DFT results

| Compound | Symmetry | System | Theory | Remark | Result |
|---|---|---|---|---|---|
| Cu3Sr2 | R-3m, #166 | - | DFT (r2SCAN) | - | net spin moment 0.0 μ_B/atom |
| Cu3Mg2Gd | P4/nmm, #129 | - | DFT (r2SCAN) | - | volume per atom 17 Å³/atom |
| InNaF4 | P2_1/c, #14 | - | DFT (r2SCAN) | - | volume per atom 14 Å³/atom |
| Nb2RbO4 | Cmc2_1, #36 | - | DFT (r2SCAN) | the magnetic order is undecided | maximum atomic magnetic moment μ_max 0.05 μ_B; net magnetization 0.03 T; magnitude of the spin polarization at the Fermi level 62 %; energy by which FM order is favored over the best competing order 1 meV per magnetic atom |
| MnFeAl | P3m1 | - | DFT (r2SCAN) | - | maximum atomic magnetic moment μ_max 3.40 μ_B; net magnetization 1.73 T; magnitude of the spin polarization at the Fermi level 9 %; energy by which FM order is favored over the best competing order 37 meV per magnetic atom |
| Mg5Pb2Se7 | R-3m, #166 | - | r²SCAN+rVV10 | - | volume per atom 23 Å³/atom |
| Mo2VAlO6 | R32, #155 | - | DFT (r2SCAN) | - | E_f -2.4 eV per atom |
| HfRu2Si | I4/mmm, #139 | no spin | DFT (PBE) | - | volume per atom 15 Å³/atom |